[ωB97M-V/SMD//B3LYP-D4] aqueous cleavage of the Si-O bond of Si(OH)3-OH by water (helped by H3PO4), 3 additional explicit H₂O, etchant at 1 mol L⁻¹, associative reaction path (remark: this method missed its lab check): product complex (PC) electronic energy relative to infinitely separated reactants = -52.1 kJ mol⁻¹
[ωB97M-V/SMD//B3LYP-D4] rupture of the Si–N linkage of Si(NHSiH3)2(OH)–NHSiH3 (a molecular model of silicon nitride) on reaction with the F⁻ ion in water, 3 additional explicit H₂O, etchant at 1 mol L⁻¹, associative reaction path (remark: this method missed its lab check): product complex (PC) electronic energy relative to infinitely separated reactants = -55.0 kJ mol⁻¹